First-principles data

At the DFT-PBE level, Ge-site As (9-fold site) in Pd$_{6}$Ge$_{2}$Si (P3, trigonal) (1/6 substitution) (remark: doubtful: it includes the strain energy of another functional's geometry) shows a ΔE$_{sub}$ of 0.36 eV.